DFT-r2SCAN predicts that Mo$_{4}$CrTa in P2/m has a Debye temperature from elastic wave velocities of 427.2 K. DFT-PBEsol gives Rh$_{2}$TiGe in I4/mmm a Debye temperature from elastic wave velocities of 389.0 K. MACE-MPA-0 (machine-learned potential) predicts that Bi$_{6}$Sn$_{3}$SbAs$_{2}$ in C2/m has a Debye temperature from elastic wave velocities of 150.8 K. DFT-PBEsol predicts that AlGaPdLa in R3m has a Debye temperature from elastic wave velocities of 296.2 K. DFT-r2SCAN gives AlAg$_{2}$Y$_{3}$ in C2/m a Debye temperature from elastic wave velocities of 254.4 K. MACE-MPA-0 (machine-learned potential) predicts that Hg$_{4}$PdZr$_{3}$ in I4/mmm has a Debye temperature from elastic wave velocities of 183.0 K. DFT-PBEsol predicts that Cd$_{3}$Mg$_{2}$STe$_{4}$ in Cm has a Debye temperature from elastic wave velocities of 177.3 K. MACE-MPA-0 (machine-learned potential) gives InHf$_{3}$P in Cmcm a Debye temperature from elastic wave velocities of 239.2 K.